DFT results

formula & symmetry & system & theory & remark & result \\
\hline
SrGeV$_2$O$_8$ & C2/m, monoclinic & - & SCAN+rVV10 & - & computed band gap 3.45 eV \\
Ti5MnRh4 & P4/mmm & (101) surface, 11.6 Å film & GGA-PBEsol & - & magnetic moment 0.04 μB per atom \\
V2IrRh5 & Amm2 & - & rev-vdW-DF2 & - & density of states within about 0.4 eV of the Fermi level 0.693 states/eV per atom \\
YPt$_5$Al$_2$(100) surface & I4/mmm, tetragonal & 4.1 Å thick layer & r²SCAN & - & work function 4.37 eV \\
Sc3Zr & P-6m2 & Hf substituting for Zr, 1 in 9 & vdW-DF2 & doubtful: it includes the strain energy of another functional's geometry & substitution energy 0.02 eV \\
V4Mo & - & (0001) film, about 9 Å thick ({111} on the underlying cubic axes), with Ta for the outermost V & vdW-DF3-opt1 & - & work function 3.61 eV \\
Ca$_5$Zn$_4$Ge(110) surface & P4/mmm, tetragonal & 10.1 Å thick layer & r²SCAN & - & density of states within about 0.2 eV of the Fermi level 0.675 states/eV per atom \\
YNb$_2$O$_6$ & C2/m, monoclinic & - & r²SCAN & - & computed band gap 0.00 eV \\
Ag6Au2Al & Immm & - & PET-OMAD-S (machine-learned potential) & - & formation energy -0.08 eV per atom \\
CoRh3As4P4 & P1 & - & HSE & - & volume 15.4 Å³ per atom \\
HfMnIr2 & Pmmm & neutral Ir vacancy (site 2 of 2), 32-atom cell, from the pure elements & MACE-MPA-0 (machine-learned potential) & - & formation energy 2.53 eV \\
ZrNb$_2$C$_2$(100) surface & Immm, orthorhombic & 6.4 Å thick layer & GGA-PBEsol & - & surface energy 3.41 J/m² \\